At the r2SCAN+rVV10 level, LiAuIn2Se4 (C2/m) shows a ρ_calc of 6.14 g cm⁻³ and an energy of cohesion of 3.37 eV/atom.
At the r2SCAN level, Co2Y3Si3 (No. 63) shows a cell volume per atom of 18.3 Å³ per atom.
At the r2SCAN+rVV10 level, FeMnRbSe3 (No. 40) shows a calculated VBM–CBM gap of 0.63 eV.
According to HSE06, Ge2Si2BiAs5 (No. 164) has a calculated VBM–CBM gap of 0.17 eV.
According to r2SCAN, AlSc2Ge2 (No. 12) has a ρ_calc of 4.73 g cm⁻³, a decomposition energy (negative if stable) of 58 meV per atom, an energy of cohesion of 4.56 eV/atom and a DOS(E_F) of 0.33 per eV per atom.
According to r2SCAN, Be18Co2Cr2Mo (No. 227) (remark: the magnetic order is undecided) has a largest site-resolved magnetic moment of 2.70 Bohr magnetons, a μ_0M_s of 0.27 T and an abs((N_↑ − N_↓)/(N_↑ + N_↓)) at E_F of 0.0 %.
At the HSE06 level, BaMg4Ge3 (P4/mmm) shows a calculated VBM–CBM gap of 0.00 eV.
At the spin-polarised G₀W₀@HSE06 level, CrO (No. 63) (start: HSE06) shows an energy of the lowest unoccupied d state relative to the CBM (G0W0 on HSE06) of 0.42 eV.
At the HSE06+D3 level, Nb4O5I8 (No. 5) shows a magnetic moment of 0.00 μB per atom.
According to r2SCAN+U+rVV10, Mn2Cs3F9 (No. 5) has a cell volume per atom of 18.2 Å³ per atom.
At the r2SCAN level, LiAl3P2S2 (P-4m2) shows a cell volume per atom of 20.1 Å³ per atom.
According to PBE, TaBaF7 (No. 146) has a magnetic moment of 0.00 μB per atom.